DFT results

O vacancy with added 2 F near the interface of amorphous Al2O3 on SnO(001), d_int = 2.7 Å (in SnO, from interface #1)
functional: HSE06+D3(BJ)
remark: one site in one model; includes a wider rearrangement of the stack; a lower state of another sort isn't counted; its depth differs with its charge; not checked against measurements
binding energy (positive if bound) relative to 2 separate atoms of interstitial F 5.5 Å into the SnO (Fermi level at the VBM of SnO): 1.56 eV
binding energy (positive if bound) relative to 2 separate atoms of interstitial F 5.5 Å into the SnO (Fermi level at mid-gap of SnO): 2.05 eV
binding energy (positive if bound) relative to 2 separate atoms of interstitial F 5.5 Å into the SnO (Fermi level at the CBM of SnO): 2.27 eV